Calculated properties

We ran r2SCAN+rVV10 on cubic Rb2NaInCl6 (space group Fm-3m) and found that its bulk modulus is 26 GPa.
When AlB2-type YB2 (space group P6/mmm) is calculated with r2SCAN+rVV10, the shear modulus is 160 GPa and the Young's modulus is 365 GPa.